First-principles data

Fe on Si's site in α-quartz SiO2 (P3221) (net spin 4 μB at charge 0 and 5 μB at charge -1, in a metastable form at charge -1) was studied in DD-r2SCAN (remark: the carrier changes its orbital on the way; such barriers missed their lab check, and real ones can be far lower), where its Marcus capture barrier (hole capture at charge -1) equals 0.63 eV. Within DD-r2SCAN, interstitial Co in monoclinic HfO2 (P21/c) (net spin 2 μB at charge +1 and 1 μB at charge 0, in a metastable form at charge +1) (remark: the host also self-traps holes; such barriers missed their lab check, and real ones can be far lower) is found to have a Marcus capture barrier (hole capture at charge 0) of 2.47 eV. Within DD-r2SCAN, a pair made of a lattice vacancy and Li in an interstitial position (Va_{Si}–Li_{i}) in diamond cubic Si (Fd-3m, No. 227) (net magnetization 3 μB (q = 0), 2 μB (q = -1)) (remark: the spin is unsure; the carrier changes its orbital on the way; such barriers missed their lab check, and real ones can be far lower) is found to have a Marcus capture barrier (electron capture at charge 0) of 0.13 eV and a Marcus capture barrier (hole capture at charge -1) of 0.41 eV. Within DD-r2SCAN, Ru in an interstitial position (Ru_{i}) in hexagonal GaN (net magnetization 0 μB (q = +2), 1 μB (q = +1)) (remark: one charge is never the lowest (negative U); such barriers missed their lab check, and real ones can be far lower) is found to have a Marcus capture barrier (electron capture at charge +2) of 0.00 eV, a classical capture barrier from the configuration-coordinate curves (hole capture at charge +1) of 0.98 eV and a Marcus capture barrier (hole capture at charge +1) of 0.92 eV. Within HISS, a vacancy of Si in zinc-blende SiGe (F-43m) (an ordered alloy, net spin 1 μB at charge +1 and 0 μB at charge 0) (remark: the spin is unsure; a lower electronic state was found; the carrier changes its orbital on the way; such barriers missed their lab check, and real ones can be far lower) is found to have a Marcus capture barrier (electron capture at charge +1) of 0.19 eV and a Marcus capture barrier (hole capture at charge 0) of 0.00 eV. Ga at the P position (GaP) in zinc-blende InP (N↑ − N↓ equivalent to 0 μB at q = +4 and 1 μB at q = +3, higher-lying local minimum at q = +3) was studied in HISS (remark: it has rearranged away from the named sites; one charge is never the lowest (negative U); other motions may carry the capture; such barriers missed their lab check, and real ones can be far lower), where its Marcus capture barrier (electron capture at charge +4) equals 0.64 eV. Li at the Ga position (LiGa) in monoclinic Ga2O3 (Ga site in a shell of 4 O, mean radius 1.84 Å, charge states -1 and -2 with net moments of 1 μB and 0 μB respectively, the -2 state being metastable) was studied in HSE06 (remark: other motions may carry the capture; the carrier moves to other atoms on the way, and a lower barrier may exist; the host also self-traps holes; such barriers missed their lab check, and real ones can be far lower), where its Marcus capture barrier (hole capture at charge -2) equals 0.07 eV. Mn on La's site in hexagonal La2O3 (P-3m1) (net spin 4 μB at charge 0 and 5 μB at charge -1) was studied in HISS (remark: a lower electronic state was found; the carrier changes its orbital on the way; one vibration describes it poorly; other motions may carry the capture; the host also self-traps holes; such barriers missed their lab check, and real ones can be far lower), where its Marcus capture barrier (hole capture at charge -1) equals 0.00 eV. Within DD-r2SCAN, a vacant Al site (VAl) in alpha-Al2O3 (N↑ − N↓ equivalent to 2 μB at q = +1 and 3 μB at q = 0, higher-lying local minimum at q = +1) (remark: may be a broken-symmetry spin state; the spin is unsure; the carrier changes its orbital on the way; such barriers missed their lab check, and real ones can be far lower) is found to have a Marcus capture barrier (hole capture at charge 0) of 0.04 eV. Within HSE06, Ru at the Ga position (RuGa) in cubic GaP (net magnetization 0 μB (q = +1), 1 μB (q = 0)) (remark: such barriers missed their lab check, and real ones can be far lower) is found to have a Marcus capture barrier (electron capture at charge +1) of 1.79 eV, a classical capture barrier from the configuration-coordinate curves (hole capture at charge 0) of 0.66 eV and a Marcus capture barrier (hole capture at charge 0) of 0.46 eV. A vacant N site (VN) in beta-N4Si3 (N site, CN = 3 (Si), d_avg = 1.73 Å, M = 0 μB (q = +1), 1 μB (q = 0)) was studied in DD-r2SCAN (remark: the carrier changes its orbital on the way; such barriers missed their lab check, and real ones can be far lower), where its Marcus capture barrier (electron capture at charge +1) equals 1.36 eV, its classical capture barrier from the configuration-coordinate curves (hole capture at charge 0) equals 2.29 eV and its Marcus capture barrier (hole capture at charge 0) equals 1.13 eV. The N–vacancy pair (NGe–VGe) in Ge-I (net magnetization 1 μB (q = -2), 0 μB (q = -3)) was studied in HSE06 (remark: other motions may carry the capture; depends on the cell's size; such barriers missed their lab check, and real ones can be far lower), where its Marcus capture barrier (hole capture at charge -3) equals 0.76 eV. Within r2SCAN, Pd at the Zn position (PdZn) in wurtzite OZn (net magnetization 2 μB (q = +2), 3 μB (q = +1)) (remark: a lower electronic state was found; one vibration describes it poorly; one charge would lose its carrier to a band; from an extrapolated curve; such barriers missed their lab check, and real ones can be far lower) is found to have a Marcus capture barrier (electron capture at charge +2) of 0.03 eV and a Marcus capture barrier (hole capture at charge +1) of 0.65 eV. Within DD-r2SCAN, a pair made of C on the Si site and H in an interstitial position (C_{Si}–H_{i}) in 4H-CSi (hexagonal Si site, spin moment 0 μB in charge state +1 and 1 μB in charge state 0, metastable in charge state +1) (remark: such barriers missed their lab check, and real ones can be far lower) is found to have a Marcus capture barrier (electron capture at charge +1) of 1.97 eV, a classical capture barrier from the configuration-coordinate curves (hole capture at charge 0) of 0.94 eV and a Marcus capture barrier (hole capture at charge 0) of 0.95 eV. Ag at the Ti position (AgTi) in rutile (O2Ti) (net magnetization 1 μB (q = -2), 0 μB (q = -3)) was studied in r2SCAN (remark: depends on the cell's size; the host also self-traps holes; such barriers missed their lab check, and real ones can be far lower), where its Marcus capture barrier (hole capture at charge -3) equals 0.10 eV. Within DD-r2SCAN, W at the Hf position (WHf) in HfO4Zr (Pc, No. 7) (net magnetization 0 μB (q = +2), 1 μB (q = +1)) (remark: such barriers missed their lab check, and real ones can be far lower) is found to have a Marcus capture barrier (electron capture at charge +2) of 1.00 eV. Within HISS, Cr at the Zr position (CrZr) in monoclinic O2Zr (P21/c, No. 14) (net magnetization 1 μB (q = +1), 2 μB (q = 0)) (remark: the carrier changes its orbital on the way; the host also self-traps holes; such barriers missed their lab check, and real ones can be far lower) is found to have a Marcus capture barrier (hole capture at charge 0) of 0.03 eV. P on O's site in MgO (Fm-3m) (net spin 0 μB at charge +3 and 1 μB at charge +2) was studied in r2SCAN (remark: it has rearranged away from the named sites; a lower electronic state was found; one charge is never the lowest (negative U); the carrier changes its orbital on the way; one vibration describes it poorly; such barriers missed their lab check, and real ones can be far lower), where its Marcus capture barrier (electron capture at charge +3) equals 0.21 eV, its classical capture barrier from the configuration-coordinate curves (hole capture at charge +2) equals 0.45 eV and its Marcus capture barrier (hole capture at charge +2) equals 0.15 eV.